r2SCAN+rVV10 run on Na3LuCl6 (R-3) finished: energy above the hull (EAH) = 12 meV atom⁻¹, cohesive energy = 3.92 eV/atom, ρ = 3.00 g/cm3